Relaxed structures from a DFT study of As on N's site next to Li on Ga's site in GaN (P63mc)

They can include metastable forms and reference structures, such as a clean host or a free molecule. Learned potentials proposed many of the starting structures, and made any amorphous part.

A periodic cell (AsGa149LiN149), relaxed in HSE06:
300
Lattice="15.9242 0 0 -7.9621 13.7908 0 0 0 15.534" pbc="T T T"
Ga -0.004 1.806 0.001
Ga 3.193 1.81 0.002
Ga 12.755 1.868 0
Ga 1.616 4.491 0.011
Ga -1.585 4.576 0.004
Ga 7.958 4.616 -0.001
Ga 11.155 4.618 -0.001
Ga 3.118 7.325 0.009
Ga -3.144 7.365 0.013
Ga 6.347 7.354 0.002
Ga 9.56 7.361 0.001
Ga -4.76 10.115 0.001
Ga 4.732 10.141 0.003
Ga -6.372 12.855 0
Ga -3.186 12.896 0.003
Ga 6.358 12.863 -0.001
Ga 0.072 7.136 0.098
Ga -1.605 10.259 0.099
Li 2.182 10.694 0.431
N 9.554 1.853 1.947
N 4.742 10.104 1.937
N 7.948 10.106 1.946
N 3.172 12.879 1.94
N 6.359 12.86 1.949
N -0.003 1.819 1.954
N 3.184 1.822 1.955
N 6.362 1.849 1.953
N 12.741 1.839 1.952
N -1.592 4.583 1.957
N 1.595 4.562 1.964
N 4.77 4.596 1.951
N 7.959 4.606 1.952
N 11.15 4.603 1.952
N -0.002 7.295 2.028
N 3.169 7.343 1.959
N -3.176 7.352 1.963
N 6.36 7.354 1.951
N 9.553 7.356 1.952
N -4.774 10.106 1.951
N -1.595 10.122 2.006
N -6.373 12.857 1.953
N -3.184 12.869 1.956
N -0.005 12.89 1.958
N 1.599 10.134 2.137
Ga 1.591 0.906 2.591
Ga 4.781 0.918 2.593
Ga 7.96 0.934 2.583
Ga 11.141 0.925 2.583
Ga 14.325 0.909 2.589
Ga -0.003 3.656 2.596
Ga 3.191 3.658 2.597
Ga 6.367 3.684 2.588
Ga 9.553 3.687 2.586
Ga 12.735 3.674 2.592
Ga -1.603 6.411 2.626
Ga 1.603 6.397 2.627
Ga 4.767 6.432 2.588
Ga 7.957 6.441 2.589
Ga 11.146 6.439 2.59
Ga -3.187 9.187 2.609
Ga 0.032 9.186 2.594
Ga 3.15 9.18 2.626
Ga 6.351 9.191 2.581
Ga 9.549 9.194 2.586
Ga -4.775 11.947 2.59
Ga 7.953 11.945 2.588
Ga -1.582 11.976 2.616
Ga 1.571 11.964 2.639
Ga 4.753 11.955 2.582
N 1.592 0.911 4.543
N 4.779 0.917 4.544
N 7.959 0.933 4.538
N 11.146 0.927 4.536
N 14.328 0.913 4.541
N -0.003 3.665 4.547
N 3.189 3.666 4.547
N 6.369 3.682 4.54
N 9.553 3.685 4.54
N 12.735 3.676 4.543
N 4.78 6.429 4.54
N 7.96 6.44 4.541
N 11.143 6.438 4.542
N 6.367 9.194 4.532
N 9.551 9.195 4.538
N -4.779 11.949 4.542
N 4.772 11.949 4.533
N 7.959 11.948 4.539
N -1.604 6.421 4.568
N 1.599 6.416 4.568
N -3.192 9.191 4.553
N -0.015 9.176 4.565
N 3.2 9.175 4.579
N -1.593 11.957 4.558
N 1.589 11.98 4.588
Ga -0.002 1.827 5.18
Ga 3.185 1.83 5.181
Ga 6.368 1.845 5.177
Ga 9.553 1.846 5.174
Ga 12.738 1.838 5.176
Ga -1.595 4.583 5.187
Ga 1.593 4.577 5.186
Ga 4.778 4.594 5.18
Ga 7.961 4.601 5.177
Ga 11.145 4.599 5.179
Ga -0.003 7.344 5.182
Ga 3.192 7.342 5.19
Ga -3.191 7.352 5.187
Ga 6.366 7.356 5.176
Ga 9.552 7.357 5.178
Ga -4.782 10.112 5.182
Ga -1.593 10.11 5.18
Ga 1.589 10.112 5.151
Ga 4.779 10.113 5.181
Ga 7.958 10.11 5.176
Ga -6.372 12.865 5.179
Ga -3.189 12.871 5.183
Ga -0.006 12.891 5.188
Ga 3.19 12.883 5.181
Ga 6.365 12.865 5.175
N 0 1.83 7.131
N 3.184 1.832 7.133
N 6.367 1.844 7.13
N 9.555 1.846 7.127
N 12.742 1.841 7.128
N -1.592 4.587 7.134
N 1.593 4.58 7.133
N 4.777 4.595 7.132
N 7.961 4.601 7.131
N 11.148 4.6 7.132
N 0.001 7.343 7.134
N 3.19 7.343 7.133
N -3.189 7.355 7.134
N 6.369 7.357 7.131
N 9.554 7.357 7.133
N -4.781 10.113 7.133
N -1.598 10.116 7.132
N 1.595 10.117 7.119
N 4.787 10.118 7.128
N 7.962 10.11 7.131
N -6.371 12.866 7.132
N -3.191 12.872 7.132
N -0.01 12.888 7.13
N 3.199 12.884 7.127
N 6.371 12.869 7.128
Ga 0.002 9.192 7.74
Ga 3.192 9.19 7.735
Ga 1.594 11.969 7.727
Ga 1.593 0.913 7.767
Ga 4.779 0.919 7.768
Ga 7.962 0.931 7.767
Ga 11.148 0.928 7.764
Ga 14.33 0.916 7.765
Ga -0.001 3.668 7.768
Ga 3.188 3.67 7.768
Ga 6.37 3.68 7.768
Ga 9.555 3.683 7.766
Ga 12.738 3.677 7.768
Ga -1.597 6.428 7.755
Ga 1.598 6.422 7.752
Ga 4.78 6.432 7.77
Ga 7.961 6.439 7.767
Ga 11.145 6.437 7.771
Ga -3.187 9.193 7.762
Ga 6.37 9.194 7.771
Ga 9.554 9.194 7.771
Ga 7.961 11.949 7.767
Ga -4.778 11.95 7.77
Ga -1.593 11.958 7.758
Ga 4.779 11.953 7.767
N 1.594 0.913 9.72
N 4.782 0.919 9.72
N 7.963 0.935 9.715
N 11.149 0.936 9.713
N 14.331 0.916 9.718
N 0 3.669 9.719
N 3.191 3.669 9.719
N 6.37 3.683 9.721
N 9.556 3.689 9.719
N 12.74 3.682 9.72
N -1.601 6.426 9.703
N 1.605 6.416 9.698
N 4.779 6.434 9.722
N 7.963 6.442 9.721
N 11.149 6.442 9.725
N -3.186 9.192 9.715
N 0.006 9.192 9.696
N 3.203 9.184 9.681
N 6.369 9.195 9.727
N 9.557 9.197 9.727
N -4.774 11.949 9.724
N 4.778 11.95 9.719
N 7.962 11.949 9.722
N -1.589 11.962 9.706
N 1.597 11.991 9.666
Ga 1.622 10.15 10.244
Ga 1.596 4.583 10.35
Ga 0.007 7.33 10.293
Ga 3.18 7.354 10.34
Ga -1.592 10.123 10.312
Ga 0.006 12.884 10.34
Ga 3.186 12.887 10.339
Ga 0.001 1.831 10.355
Ga 3.187 1.832 10.354
Ga 6.371 1.845 10.357
Ga 9.555 1.849 10.353
Ga 12.743 1.844 10.352
Ga -1.589 4.594 10.354
Ga 4.777 4.597 10.357
Ga 7.962 4.603 10.356
Ga 11.149 4.602 10.357
Ga -3.178 7.356 10.355
Ga 6.368 7.355 10.357
Ga 9.556 7.357 10.359
Ga -4.772 10.112 10.361
Ga 4.77 10.111 10.353
Ga 7.962 10.112 10.359
Ga -6.368 12.866 10.357
Ga -3.18 12.872 10.354
Ga 6.368 12.869 10.355
N 0.014 7.319 12.233
N 1.645 10.194 12.151
N 0.002 1.825 12.308
N 3.187 1.826 12.305
N 6.368 1.851 12.308
N 9.555 1.858 12.304
N 12.751 1.853 12.302
N -1.582 4.599 12.309
N 1.596 4.573 12.299
N 4.771 4.603 12.311
N 7.961 4.608 12.309
N 11.153 4.61 12.311
N -3.166 7.362 12.315
N 3.166 7.358 12.298
N 6.362 7.357 12.311
N 9.559 7.358 12.313
N -4.759 10.106 12.321
N -1.574 10.123 12.272
N 4.754 10.108 12.323
N 7.957 10.107 12.317
N -6.367 12.859 12.311
N -3.177 12.867 12.308
N 0 12.892 12.285
N 3.2 12.904 12.282
N 6.368 12.865 12.309
Ga 0.078 9.204 12.68
Ga 1.596 0.909 12.943
Ga 4.785 0.918 12.94
Ga 7.965 0.931 12.947
Ga 11.151 0.943 12.931
Ga 14.329 0.916 12.94
Ga 0.003 3.663 12.942
Ga 3.189 3.663 12.941
Ga 6.368 3.688 12.945
Ga 9.556 3.693 12.943
Ga 12.746 3.688 12.94
Ga -1.568 6.441 12.935
Ga 1.588 6.408 12.937
Ga 4.76 6.445 12.941
Ga 7.96 6.444 12.945
Ga 11.159 6.447 12.947
Ga -3.145 9.201 12.942
Ga 3.119 9.211 12.899
Ga 6.351 9.194 12.935
Ga 9.561 9.195 12.944
Ga 7.959 11.949 12.943
Ga -4.767 11.95 12.945
Ga -1.569 11.961 12.932
Ga 1.604 11.988 12.949
Ga 4.76 11.96 12.929
N 1.625 12.129 14.841
N 1.594 0.899 14.898
N 4.785 0.924 14.893
N 14.323 0.906 14.895
N 7.953 0.97 14.897
N 11.168 1.006 14.882
N -0.005 3.637 14.899
N 3.211 3.629 14.893
N 6.364 3.705 14.897
N 9.556 3.716 14.896
N 12.746 3.699 14.894
N 1.63 6.274 14.89
N -1.566 6.423 14.9
N 4.746 6.46 14.898
N 7.954 6.46 14.899
N 11.171 6.466 14.903
N -3.094 9.217 14.909
N 2.833 9.169 14.867
N 6.301 9.199 14.895
N 9.557 9.202 14.9
As 0.665 9.285 14.945
N -4.767 11.949 14.9
N 7.952 11.943 14.897
N -1.585 12.012 14.89
N 4.746 11.957 14.89
Ga 6.367 1.862 15.532
Ga 9.551 1.873 15.524
Ga 4.766 4.604 15.531
Ga 7.942 10.111 15.531
Ga 0.047 12.902 15.525
Ga 3.178 12.976 15.501

A periodic cell (AsGa149LiN149, charge -1, net moment 1 μB), relaxed in HSE06:
300
Lattice="15.9242 0 0 -7.9621 13.7908 0 0 0 15.534" pbc="T T T"
Ga 3.183 1.838 0.002
Ga 12.741 1.838 0.002
Ga -1.617 4.544 -0.001
Ga 1.617 4.544 -0.001
Ga 7.962 4.597 -0.001
Ga 0 7.119 0.029
Ga -4.837 10.119 -0.001
Ga 4.836 10.119 -0.001
Ga 7.962 10.116 0.002
Ga -1.797 10.232 0.028
Ga 1.796 10.232 0.029
Ga -3.22 12.92 -0.001
Ga 3.219 12.92 -0.001
N -0.001 1.835 1.954
N 3.182 1.838 1.957
N 6.368 1.841 1.953
N 9.555 1.841 1.953
N 12.741 1.838 1.957
N -1.596 4.583 1.958
N 1.595 4.583 1.958
N 4.777 4.595 1.953
N 7.962 4.597 1.954
N 11.146 4.595 1.953
N 0 7.321 1.969
N -3.186 7.355 1.954
N 3.185 7.355 1.954
N 6.371 7.356 1.953
N 9.552 7.356 1.953
N -4.791 10.118 1.958
N -1.623 10.131 1.969
N 1.622 10.131 1.969
N 4.79 10.118 1.958
N 7.962 10.117 1.957
N -6.374 12.874 1.954
N -3.196 12.882 1.958
N -0.001 12.873 1.954
N 3.195 12.882 1.958
N 6.373 12.874 1.954
Ga 0 9.194 2.534
Ga 1.591 0.919 2.591
Ga 4.775 0.925 2.593
Ga 7.962 0.923 2.584
Ga 11.148 0.925 2.593
Ga 14.332 0.919 2.591
Ga -0.001 3.672 2.59
Ga 3.188 3.674 2.593
Ga 6.37 3.678 2.589
Ga 9.553 3.678 2.589
Ga 12.735 3.674 2.593
Ga -1.606 6.423 2.597
Ga 1.605 6.423 2.597
Ga 4.779 6.435 2.584
Ga 7.962 6.435 2.589
Ga 11.144 6.435 2.584
Ga -3.203 9.19 2.597
Ga 3.202 9.19 2.597
Ga 6.375 9.193 2.593
Ga 9.548 9.193 2.593
Ga -4.783 11.955 2.59
Ga -1.598 11.97 2.597
Ga 1.597 11.97 2.597
Ga 4.782 11.955 2.59
Ga 7.962 11.954 2.591
N 1.592 0.92 4.545
N 4.777 0.923 4.545
N 7.962 0.924 4.538
N 11.146 0.923 4.545
N 14.331 0.92 4.545
N -0.001 3.675 4.542
N 3.187 3.677 4.545
N 6.37 3.678 4.542
N 9.553 3.678 4.542
N 12.736 3.677 4.545
N -1.596 6.433 4.546
N 1.595 6.433 4.546
N 4.78 6.434 4.538
N 7.962 6.435 4.542
N 11.143 6.434 4.538
N -3.19 9.193 4.546
N -0.001 9.194 4.506
N 3.189 9.193 4.546
N 6.372 9.193 4.545
N 9.552 9.193 4.545
N -4.78 11.954 4.542
N -1.594 11.957 4.546
N 1.593 11.957 4.546
N 4.779 11.954 4.542
N 7.962 11.953 4.545
Ga -0.001 1.838 5.182
Ga 3.184 1.839 5.182
Ga 6.37 1.84 5.18
Ga 9.553 1.84 5.18
Ga 12.739 1.839 5.182
Ga -1.593 4.594 5.179
Ga 1.592 4.594 5.179
Ga 4.778 4.598 5.18
Ga 7.962 4.597 5.179
Ga 11.145 4.598 5.18
Ga -3.19 7.353 5.176
Ga -0.001 7.362 5.169
Ga 3.189 7.353 5.176
Ga 6.37 7.354 5.18
Ga 9.554 7.354 5.179
Ga -4.781 10.115 5.179
Ga -1.587 10.11 5.169
Ga 1.586 10.11 5.169
Ga 4.78 10.115 5.179
Ga 7.962 10.114 5.182
Ga -6.371 12.872 5.182
Ga -3.189 12.874 5.179
Ga -0.001 12.877 5.176
Ga 3.187 12.874 5.179
Ga 6.37 12.872 5.182
N -0.001 1.838 7.132
N 3.184 1.839 7.132
N 6.37 1.84 7.131
N 9.553 1.84 7.131
N 12.739 1.839 7.132
N -1.593 4.593 7.126
N 1.592 4.593 7.126
N 4.778 4.597 7.131
N 7.962 4.597 7.131
N 11.145 4.597 7.131
N -3.19 7.353 7.121
N -0.001 7.36 7.123
N 3.189 7.353 7.121
N 6.37 7.355 7.131
N 9.554 7.355 7.131
N -4.782 10.116 7.126
N -1.589 10.112 7.123
N 1.588 10.112 7.123
N 4.781 10.116 7.126
N 7.962 10.114 7.132
N -6.371 12.872 7.132
N -3.189 12.874 7.126
N -0.001 12.877 7.121
N 3.188 12.874 7.126
N 6.37 12.872 7.132
Ga 1.592 0.92 7.77
Ga 4.777 0.92 7.769
Ga 7.962 0.919 7.771
Ga 11.146 0.92 7.769
Ga 14.331 0.92 7.77
Ga -0.001 3.679 7.77
Ga 3.184 3.678 7.769
Ga 6.369 3.678 7.769
Ga 9.554 3.678 7.769
Ga 12.739 3.678 7.769
Ga -1.596 6.435 7.756
Ga 1.595 6.435 7.756
Ga 4.776 6.436 7.771
Ga 7.962 6.436 7.769
Ga 11.147 6.436 7.771
Ga -3.188 9.192 7.756
Ga -0.001 9.194 7.79
Ga 3.187 9.192 7.756
Ga 6.369 9.194 7.769
Ga 9.554 9.194 7.769
Ga -4.777 11.952 7.77
Ga -1.592 11.956 7.756
Ga 1.591 11.956 7.756
Ga 4.776 11.952 7.77
Ga 7.962 11.952 7.77
N 1.591 0.92 9.72
N 4.776 0.924 9.717
N 7.962 0.922 9.72
N 11.147 0.924 9.717
N 14.332 0.92 9.72
N -0.001 3.678 9.718
N 3.187 3.676 9.717
N 6.37 3.678 9.72
N 9.553 3.678 9.72
N 12.736 3.676 9.717
N -1.608 6.425 9.695
N 1.607 6.425 9.695
N 4.779 6.435 9.72
N 7.962 6.435 9.72
N 11.144 6.435 9.72
N -3.203 9.186 9.695
N -0.001 9.194 9.748
N 3.202 9.186 9.695
N 6.373 9.193 9.717
N 9.551 9.193 9.717
N -4.778 11.953 9.718
N -1.595 11.971 9.695
N 1.594 11.971 9.695
N 4.777 11.953 9.718
N 7.962 11.953 9.72
Ga -0.001 7.313 10.35
Ga -1.63 10.135 10.35
Ga -0.001 1.841 10.358
Ga 3.185 1.84 10.356
Ga 6.37 1.839 10.358
Ga 9.554 1.839 10.358
Ga 12.738 1.84 10.356
Ga -1.596 4.597 10.361
Ga 1.595 4.597 10.361
Ga 4.776 4.598 10.358
Ga 7.962 4.597 10.357
Ga 11.147 4.598 10.358
Ga -3.182 7.358 10.358
Ga 3.18 7.358 10.358
Ga 6.368 7.355 10.358
Ga 9.555 7.355 10.358
Ga -4.779 10.111 10.361
Ga 1.628 10.135 10.35
Ga 4.778 10.111 10.361
Ga 7.962 10.113 10.356
Ga -6.369 12.871 10.358
Ga -3.184 12.874 10.361
Ga -0.001 12.867 10.358
Ga 3.183 12.874 10.361
Ga 6.368 12.871 10.358
Li -0.001 9.194 12.195
N -0.001 1.835 12.309
N 3.183 1.839 12.305
N 6.371 1.843 12.31
N 9.552 1.843 12.31
N 12.74 1.839 12.305
N -1.607 4.573 12.307
N 1.606 4.573 12.307
N 4.781 4.597 12.31
N 7.962 4.597 12.308
N 11.142 4.597 12.31
N -0.001 7.233 12.25
N -3.188 7.354 12.311
N 3.187 7.354 12.311
N 6.372 7.352 12.31
N 9.551 7.352 12.31
N -4.806 10.113 12.307
N 4.804 10.113 12.307
N 7.962 10.115 12.305
N -1.699 10.175 12.25
N 1.698 10.175 12.251
N -6.373 12.874 12.309
N -3.199 12.896 12.307
N -0.001 12.875 12.311
N 3.198 12.896 12.307
N 6.372 12.874 12.309
Ga 1.593 0.92 12.94
Ga 4.774 0.925 12.941
Ga 7.962 0.913 12.944
Ga 11.149 0.925 12.941
Ga 14.33 0.92 12.94
Ga -0.001 3.682 12.936
Ga 3.188 3.673 12.941
Ga 6.37 3.679 12.944
Ga 9.553 3.679 12.944
Ga 12.735 3.673 12.941
Ga -1.572 6.44 12.931
Ga 1.571 6.44 12.931
Ga 4.771 6.44 12.944
Ga 7.962 6.435 12.944
Ga 11.153 6.44 12.944
Ga -3.172 9.21 12.931
Ga 3.171 9.21 12.931
Ga 6.375 9.194 12.941
Ga 9.548 9.194 12.941
Ga -1.6 11.933 12.931
Ga 1.599 11.933 12.931
Ga -4.775 11.951 12.936
Ga 4.773 11.951 12.936
Ga 7.962 11.951 12.94
As 0 9.194 14.579
N 1.592 0.92 14.898
N 4.768 0.949 14.896
N 7.962 0.928 14.9
N 11.155 0.949 14.896
N 14.331 0.92 14.898
N 0 3.661 14.899
N 3.205 3.656 14.896
N 6.373 3.68 14.899
N 9.55 3.68 14.899
N 12.718 3.656 14.896
N -1.642 6.35 14.899
N 1.641 6.35 14.899
N 4.784 6.432 14.9
N 7.962 6.431 14.899
N 11.139 6.432 14.9
N -3.285 9.195 14.899
N 3.284 9.195 14.899
N 6.399 9.187 14.896
N 9.525 9.187 14.896
N -4.792 11.961 14.899
N -1.643 12.038 14.899
N 1.642 12.038 14.899
N 4.791 11.961 14.899
N 7.962 11.953 14.898
Ga -0.001 1.831 15.531
Ga 6.37 1.843 15.53
Ga 9.553 1.843 15.53
Ga 4.781 4.596 15.53
Ga 11.143 4.596 15.53
Ga -3.186 7.355 15.526
Ga 3.185 7.355 15.526
Ga 6.372 7.353 15.53
Ga 9.551 7.353 15.53
Ga -6.378 12.876 15.531
Ga 0 12.872 15.526
Ga 6.377 12.876 15.531

A periodic cell (AsGa149LiN149, charge -2), relaxed in HSE06:
300
Lattice="15.9242 0 0 -7.9621 13.7908 0 0 0 15.534" pbc="T T T"
Ga 3.183 1.838 0.001
Ga 12.74 1.838 0.001
Ga 7.962 10.115 0.001
Ga 0 7.186 0.055
Ga -1.739 10.198 0.055
Ga 1.739 10.198 0.055
N 0 1.834 1.954
N 3.181 1.837 1.957
N 6.368 1.841 1.953
N 9.556 1.841 1.953
N 12.742 1.837 1.957
N -1.598 4.58 1.958
N 1.597 4.58 1.958
N 4.778 4.594 1.953
N 7.962 4.597 1.955
N 11.145 4.594 1.953
N 0 7.306 2.007
N -3.187 7.354 1.955
N 3.186 7.354 1.955
N 6.372 7.355 1.953
N 9.551 7.355 1.953
N -4.795 10.117 1.958
N -1.635 10.138 2.007
N 1.634 10.138 2.007
N 4.794 10.117 1.958
N 7.962 10.117 1.957
N -6.375 12.874 1.954
N -3.197 12.884 1.958
N 0 12.873 1.955
N 3.197 12.884 1.958
N 6.374 12.874 1.954
Ga 0 9.194 2.521
Ga 1.591 0.919 2.59
Ga 4.775 0.925 2.591
Ga 7.962 0.92 2.58
Ga 11.149 0.925 2.591
Ga 14.333 0.919 2.59
Ga 0 3.673 2.587
Ga 3.188 3.673 2.591
Ga 6.37 3.678 2.587
Ga 9.554 3.678 2.587
Ga 12.736 3.673 2.591
Ga -1.606 6.42 2.601
Ga 1.605 6.42 2.601
Ga 4.777 6.435 2.58
Ga 7.962 6.435 2.587
Ga 11.146 6.435 2.58
Ga -3.205 9.191 2.601
Ga 3.204 9.191 2.601
Ga 6.375 9.193 2.591
Ga 9.549 9.193 2.591
Ga -4.782 11.954 2.587
Ga -1.6 11.971 2.601
Ga 1.599 11.971 2.601
Ga 4.781 11.954 2.587
Ga 7.962 11.953 2.59
N 1.592 0.919 4.545
N 4.777 0.924 4.543
N 7.962 0.927 4.535
N 11.147 0.924 4.543
N 14.332 0.919 4.545
N 0 3.673 4.541
N 3.188 3.675 4.543
N 6.37 3.678 4.542
N 9.553 3.678 4.542
N 12.735 3.675 4.543
N 4.784 6.432 4.535
N 7.962 6.434 4.542
N 11.14 6.432 4.535
N 0 9.194 4.506
N 6.374 9.192 4.543
N 9.55 9.192 4.543
N -4.782 11.954 4.541
N 4.781 11.954 4.541
N 7.962 11.952 4.545
N -1.602 6.427 4.55
N 1.601 6.427 4.55
N -3.197 9.19 4.55
N 3.196 9.19 4.55
N -1.596 11.964 4.55
N 1.595 11.964 4.55
Ga 0 1.838 5.182
Ga 3.185 1.839 5.182
Ga 6.37 1.84 5.179
Ga 9.553 1.84 5.179
Ga 12.739 1.839 5.182
Ga -1.593 4.591 5.178
Ga 1.593 4.591 5.178
Ga 4.778 4.597 5.179
Ga 7.962 4.597 5.179
Ga 11.145 4.597 5.179
Ga -3.193 7.351 5.173
Ga 0 7.361 5.157
Ga 3.192 7.351 5.173
Ga 6.37 7.354 5.179
Ga 9.554 7.354 5.179
Ga -4.783 10.116 5.178
Ga -1.588 10.11 5.157
Ga 1.587 10.11 5.158
Ga 4.782 10.116 5.178
Ga 7.962 10.113 5.182
Ga -6.37 12.872 5.182
Ga -3.19 12.875 5.178
Ga 0 12.88 5.173
Ga 3.189 12.875 5.178
Ga 6.37 12.872 5.182
N 0 1.837 7.133
N 3.184 1.839 7.132
N 6.369 1.84 7.13
N 9.554 1.84 7.13
N 12.739 1.839 7.132
N -1.593 4.587 7.123
N 1.592 4.587 7.123
N 4.778 4.596 7.13
N 7.962 4.597 7.132
N 11.145 4.596 7.13
N -3.195 7.35 7.114
N 3.194 7.35 7.114
N 0 7.354 7.111
N 6.37 7.354 7.13
N 9.553 7.354 7.13
N -4.786 10.118 7.123
N -1.593 10.114 7.111
N 1.593 10.114 7.111
N 4.785 10.118 7.123
N 7.962 10.114 7.132
N -6.371 12.872 7.133
N -3.193 12.876 7.123
N 0 12.882 7.114
N 3.193 12.876 7.123
N 6.371 12.872 7.133
Ga -1.598 6.434 7.746
Ga 1.597 6.434 7.746
Ga -3.189 9.19 7.746
Ga 3.188 9.19 7.746
Ga -1.592 11.957 7.746
Ga 1.591 11.957 7.746
Ga 1.592 0.919 7.772
Ga 4.777 0.918 7.771
Ga 7.962 0.918 7.772
Ga 11.146 0.918 7.771
Ga 14.331 0.919 7.772
Ga 0 3.679 7.772
Ga 3.184 3.678 7.771
Ga 6.369 3.677 7.771
Ga 9.555 3.677 7.771
Ga 12.74 3.678 7.771
Ga 4.776 6.436 7.772
Ga 7.962 6.437 7.771
Ga 11.148 6.436 7.772
Ga 0 9.194 7.769
Ga 6.368 9.194 7.771
Ga 9.555 9.194 7.771
Ga -4.776 11.951 7.772
Ga 4.776 11.951 7.772
Ga 7.962 11.952 7.772
N 1.592 0.919 9.721
N 4.776 0.923 9.718
N 7.962 0.924 9.72
N 11.147 0.923 9.718
N 14.332 0.919 9.721
N 0 3.679 9.719
N 3.187 3.675 9.718
N 6.37 3.678 9.721
N 9.554 3.678 9.721
N 12.736 3.675 9.718
N -1.616 6.422 9.676
N 1.615 6.422 9.676
N 4.781 6.433 9.72
N 7.962 6.435 9.721
N 11.143 6.433 9.72
N -3.209 9.181 9.676
N 0 9.194 9.711
N 3.208 9.181 9.676
N 6.373 9.193 9.718
N 9.551 9.193 9.718
N -4.777 11.951 9.719
N -1.593 11.979 9.676
N 1.592 11.979 9.676
N 4.776 11.951 9.719
N 7.962 11.953 9.721
Ga 0 7.316 10.326
Ga -1.627 10.133 10.326
Ga 1.626 10.133 10.326
Ga 0 1.843 10.36
Ga 3.186 1.84 10.359
Ga 6.37 1.837 10.36
Ga 9.554 1.837 10.36
Ga 12.738 1.84 10.359
Ga -1.594 4.606 10.364
Ga 1.593 4.606 10.364
Ga 4.775 4.598 10.36
Ga 7.962 4.597 10.358
Ga 11.148 4.598 10.36
Ga -3.177 7.36 10.356
Ga 3.176 7.36 10.356
Ga 6.367 7.356 10.36
Ga 9.556 7.356 10.36
Ga -4.771 10.108 10.364
Ga 4.77 10.108 10.364
Ga 7.962 10.112 10.359
Ga -6.367 12.869 10.36
Ga -3.177 12.868 10.364
Ga 0 12.862 10.356
Ga 3.176 12.868 10.364
Ga 6.366 12.869 10.36
N 0 7.189 12.19
N -1.737 10.196 12.19
N 1.736 10.196 12.19
N 0 1.835 12.31
N 3.184 1.839 12.307
N 6.372 1.843 12.311
N 9.552 1.843 12.311
N 12.739 1.839 12.307
N -1.611 4.571 12.309
N 1.61 4.571 12.309
N 4.782 4.597 12.311
N 7.962 4.597 12.309
N 11.142 4.597 12.311
N -3.185 7.355 12.307
N 3.185 7.355 12.307
N 6.372 7.351 12.311
N 9.552 7.351 12.311
Li 0 9.194 12.301
N -4.809 10.111 12.309
N 4.808 10.111 12.309
N 7.962 10.114 12.307
N -6.373 12.873 12.31
N -3.199 12.9 12.309
N 0 12.872 12.307
N 3.198 12.9 12.309
N 6.372 12.873 12.31
Ga 1.594 0.92 12.941
Ga 4.775 0.923 12.943
Ga 7.962 0.904 12.944
Ga 11.148 0.923 12.943
Ga 14.33 0.92 12.941
Ga 0 3.687 12.935
Ga 3.186 3.674 12.943
Ga 6.37 3.678 12.945
Ga 9.553 3.678 12.945
Ga 12.737 3.674 12.943
Ga 4.764 6.443 12.944
Ga 7.962 6.435 12.945
Ga 11.16 6.443 12.944
Ga -1.556 6.452 12.93
Ga 1.555 6.452 12.93
Ga -3.152 9.218 12.93
Ga 3.152 9.218 12.93
Ga 6.373 9.194 12.943
Ga 9.55 9.194 12.943
Ga -4.769 11.947 12.935
Ga -1.597 11.912 12.93
Ga 1.596 11.912 12.93
Ga 4.769 11.947 12.935
Ga 7.962 11.95 12.941
As 0 9.194 14.552
N 1.592 0.919 14.898
N 4.768 0.946 14.898
N 7.962 0.925 14.901
N 11.156 0.946 14.898
N 14.332 0.919 14.898
N 0 3.66 14.898
N 3.203 3.656 14.898
N 6.373 3.68 14.9
N 9.551 3.68 14.9
N 12.72 3.656 14.898
N -1.632 6.356 14.901
N 1.631 6.356 14.901
N 4.781 6.433 14.901
N 7.962 6.432 14.9
N 11.142 6.433 14.901
N -3.274 9.2 14.901
N 3.274 9.2 14.901
N 6.397 9.188 14.898
N 9.526 9.188 14.898
N -4.793 11.961 14.898
N -1.642 12.026 14.901
N 1.642 12.026 14.901
N 4.792 11.961 14.898
N 7.962 11.953 14.898
Ga 0 1.833 15.53
Ga 6.371 1.839 15.528
Ga 9.553 1.839 15.528
Ga -1.612 4.556 15.529
Ga 1.611 4.556 15.53
Ga 4.778 4.598 15.528
Ga 7.962 4.597 15.532
Ga 11.145 4.598 15.528
Ga -3.173 7.362 15.52
Ga 3.173 7.362 15.52
Ga 6.369 7.354 15.528
Ga 9.554 7.354 15.528
Ga -4.823 10.117 15.53
Ga 4.822 10.117 15.529
Ga -6.375 12.874 15.53
Ga -3.211 12.909 15.53
Ga 0 12.858 15.52
Ga 3.21 12.909 15.529
Ga 6.375 12.874 15.53
